Calculated properties

formula; symmetry; system; method; remark; local magnetic moment on the Si atom in charge state -1, within its PAW sphere [Bohr magnetons]
ordered Mg0.5Zn0.5Se; P-4m2, no. 115; Si_{Se} center, atomically ordered alloy; r²SCAN+rVV10; "the spin is unsure; this charge state isn't settled"; 0.23